First-principles data

compound, system, method, remark, Bader partial charge on the reacting Hf atom in the transition-state structure [e], Bader partial charge on the reacting Cl atom in the transition-state structure [e]
amorphous HfO2 surface with an OH density of 6.7 nm⁻², "reaction O-H* + HfCl4 → O-HfCl3* + HCl at a full inhibitor layer of iodoethane (bound by EtI → C2H5* + I*; 1.7 per nm²), less one molecule per cell,, A = 1.19 nm² per cell", r²SCAN+rVV10, one patch of a glass that a learned potential made, 2.56, -0.49